r2SCAN ΔSCF run on amorphous InGaZnO4 (a-InGaZnO4), O atom (of a hydroxyl; neighbours In at 2.12 Å (which has 6 O), In at 2.12 Å (6 O); H at 0.963 Å; 0.96 Å from the defect) at an O vacancy holding two H (charge +2; as one H on metal and a hydroxyl; the missing O was bonded to 2 Ga and 1 Zn; nearest metals Ga at 1.8 Å, Ga at 1.9 Å, Zn at 2.5 Å, Zn at 3.9 Å and Ga at 3.9 Å) (remark: a learned potential made the glass; without the cell's charged background, about 0.2 eV higher per unit of positive charge) finished: oxygen 1s core-level binding energy minus its mean value in the film without defects = 0.73 eV
r2SCAN on a learned potential's geometries run on an extra H atom in amorphous Ni50Zr50, mean over cells (remark: a learned potential made the glass; too high, as those sites weren't relaxed in DFT) finished: median energy of its other sites above the most stable = 0.60 eV
transition-state theory on r2SCAN+rVV10 run on bare Co(0001) slab, reaction EtOH → C2H5O* + H* (by C-H scission; EtOH = ethanol), 0.84 nm² surface unit cell, gas-phase pressure of 10 Pa (remark: this method missed its lab check on sticking probabilities; assumes that the H is carried off) finished: log10 of the net rate per site in s⁻¹ at 150 °C, ignoring competing reactions = -0.7, log10 of the net rate per site in s⁻¹ at 250 °C, ignoring competing reactions = -0.6, log10 of the net rate per site in s⁻¹ at 350 °C, ignoring competing reactions = -0.5, log10 of the net rate per site in s⁻¹ at 450 °C, ignoring competing reactions = -0.4
r²SCAN run on O-deficient, Ca-doped monoclinic ZrO2 (P21/c), 3.12% of cation sites holding Ca and 1.56% of O sites empty for charge neutrality, epitaxial constraint: polar phase (001), biaxial strain +1%, orientation of lowest energy for this phase, 1 SQS, Zr31CaO63 (remark: not checked against measurements) finished: mean static relative permittivity at constant strain = 20.8, strain-clamped static relative permittivity normal to the film, longest cell axis out of plane and unique twofold axis in plane = 17.4, average high-frequency dielectric constant ε_∞ = 4.81, lowest principal static κ at fixed strain = 17.1, second-largest principal static permittivity at constant strain = 22.6, largest principal static dielectric constant at fixed strain = 22.9
r2SCAN on HSE06 geometries run on beta-Si3N4 (P6_3/m), titanium substitutional on silicon (Ti(Si)), charge -1, spin 1/2, about Cs symmetry, nucleus: Ti with 4 N at 1.93 to 1.99 Å, part of the defect and with the most spin (remark: not checked against measurements) finished: ⁴⁷Ti QCC = 36.1 MHz
HSE06 on r2SCAN geometries run on amorphous Ga2O3 (a-Ga2O3), Ga atom (bonded to 5 O; to 6 O without the defect; 2.24 Å from the defect) at an O vacancy holding two H (charge 0; as two H on metals; the missing O was bonded to 4 Ga; nearest metals Ga at 1.8 Å, Ga at 2.1 Å, Ga at 2.2 Å, Ga at 2.3 Å and Ga at 3.2 Å) (remark: such values missed their lab check; a learned potential made the glass) finished: C_Q(⁷¹Ga) = -20.5 MHz
r²SCAN run on orthorhombic NiSi (Pnma), phosphorus substitutional on nickel (P(Ni)) finished: ΔV_rel, 192-site supercell = 8.2 Å^3, nearest defect atom–Si distance = 2.26 Å, off-center displacement of the P defect atom = 0.41 Å, Bader net charge of the phosphorus atom forming the defect = -1.41 e
r2SCAN on r2SCAN+rVV10 geometries run on α-cristobalite SiO2(101) surface with 4.9 single silanol groups per nm², O atom (in C13H17HfO4; bonded to C and Hf; accepting an H bond from O) of the adsorbed product of the step O-Hf(MeCp)2(OMe)* + O3 → O-Hf(MeCp)(OMe)(MeCpO3)* (earlier: Hf(MeCp)2Me(OMe) binds at O-H and loses Me as CH4), adsorption density 0.61 nm⁻² (remark: the product may have lower forms) finished: Bader effective charge of oxygen in the ground state = -1.22 e, final-state partial charge on O from Bader analysis, including the charge of the core hole = -0.72 e, ΔN_Bader of the adsorbate (core-hole state minus ground state, overestimates charge transfer) = 0.15
r2SCAN+rVV10 run on hydrogen-terminated Si0.5Ge0.5(100) (2×1 reconstruction, one hydrogen atom at each end of every dimer), band of the antisymmetric deformation of CH3 bonded to N (11 modes per cell) at the reacting site after the step Si-H* + Hf(NMe2)4 → Si-Hf(NMe2)3* + HNMe2, 1.2 nm² per periodic cell (remark: one random arrangement of the alloy; the product may have lower forms) finished: lowest harmonic frequency in the band = 1436 cm-1, harmonic wavenumber of the highest mode in the band = 1508 cm-1
r²SCAN run on Pb-doped antipolar orthorhombic Pbca Hf0.5Zr0.5O2 with 9.38% Pb on the cation sites and 4.69% charge-compensating O vacancies on the O sites, fully relaxed, single Zr15Hf14Pb3O61 SQS (remark: not checked against measurements) finished: shortest edge length of the pseudo-cubic unit cell = 5.017 Å, median of the three pseudocubic lattice parameters = 5.154 Å, longest pseudocubic lattice parameter = 5.294 Å
LAK on r2SCAN geometries run on amorphous In-Ga-Zn-O (In:Ga:Zn = 1:3:6), O atom (bonded to 1 In, 1 Ga and 1 Zn; to 1 In and 2 Zn without the defect; 2.78 Å from the defect) at an O vacancy holding one H (charge +1; as H on metal; the missing O was bonded to 1 In, 2 Ga and 1 Zn; nearest metals Ga at 1.8 Å, Zn at 1.9 Å, In at 2.6 Å, Ga at 2.9 Å and Ga at 3.3 Å) (remark: such values missed their lab check; a learned potential made the glass; includes a lasting rearrangement of the glass) finished: ¹⁷O quadrupole coupling C_Q (eQV_zz/h) = 5.09 MHz
LAK run on orthorhombic NbNi3 (Pmmn), r2SCAN-relaxed structure, a < c < b finished: average Fermi velocity = 3.25 ×10⁵ m/s